DFT results

Crystal & Case & Functional & Remark & Result \\
\hline
Pca2₁ ZrO$_{2}$ with 18.8% Y on cation sites, compensated by vacancies on 4.69% of O sites & fully relaxed Zr$_{26}$Y$_{6}$O$_{61}$ supercell, one special quasi-random structure & r2SCAN+rVV10 & the polar phase is strongly distorted; a more distorted form of the stress-free polar phase is lower & average Born effective charge of Y 3.93 e; average Born effective charge of Zr 5.28 e; average Born effective charge of O -2.64 e \\
polar orthorhombic (Pca2_1) Hf$_{0.5}$Zr$_{0.5}$O$_{2}$, Y on 6.25% of cation sites, Sc on 6.25% of cation sites, compensating O vacancies on 3.12% of O sites & fully relaxed Hf$_{14}$Zr$_{14}$Y$_{2}$Sc$_{2}$O$_{62}$ supercell, one special quasi-random structure & r2SCAN+rVV10 & the polar phase is strongly distorted & average Born effective charge of Y 3.94 e; average Born effective charge of Hf 5.19 e; average Born effective charge of Zr 5.31 e; average Born effective charge of Sc 3.89 e; average Born effective charge of O -2.62 e \\